Calculations on O5 Pu2 Rb2 in P4/mmm with DFT (r2SCAN) yield a DOS effective mass m<sub>d</sub>* of the conduction band of 7.8 mₑ, an effective density of states for electrons at T = 300 K of 5.4e+20 cm^-3, a spacing of the two lowest conduction bands in the spin channel of the CBM of 0.06 eV, an effective hole mass of 3.3 mₑ, a hole DOS effective mass of 4.1 mₑ and a N<sub>v</sub> at 300 K of 2.1e+20 cm^-3.

Calculations on Ba2 O5 Sb2 in P2<sub>1</sub>/c with r2SCAN shifted to the HSE06 gap yield a calculated absorption onset relative to the band gap of 0.06 eV, an optical absorption edge at 10 μm⁻¹ (direct transitions only) of 3.92 eV, an α at 589 nm (direct transitions only) of 0.00 per μm and an ideal PCE at 0.5 μm absorber thickness (direct transitions only) of 6.8 %.